DFT results

HSE06 gives rhombohedral Al2In3N3P2 [R3m, #160] a volume of 17.0 Å³ per atom. MACE-MPA-0 (machine-learned potential) gives orthorhombic sodium lead bromide Na2PbBr4 [Cmmm, #65] a lowest optical phonon at the zone centre (negative if imaginary) of 35.59 cm⁻¹. r²SCAN gives orthorhombic AlInAsSb [P222_1, #17] a calculated smallest direct gap of 0.584 eV. AM05 predicts that orthorhombic mercury arsenide HgAs2 [Pna2_1, #33] (remark: doubtful) has a hole mass (harmonic mean over directions) of 0.334 m_e.